First-principles data

At the r2SCAN level, an O atom (bonded to 2 In and 2 Ga at 1.94 to 2.28 Å) in amorphous indium gallium oxide with an atomic In:Ga ratio of 1:1 (quenched structure 3, no defects) (remark: such values missed their lab check; a learned potential made the glass; the sign means little, as η is near 1) shows a C_Q (e²qQ/h) of ¹⁷O of -1.06 MHz and an asymmetry parameter η of the electric field gradient tensor of 0.93.
At the ωB97M-V//ωB97X-D3(BJ) level, the gas-phase dissociative ionization e⁻ + HfCp2 → HfCp + Cp⁺ + 2 e⁻ (remark: not checked against measurements; a ground state's spin is unsure) shows a thermodynamic energy threshold E$_{thr}$ at 0 K of 12.83 eV.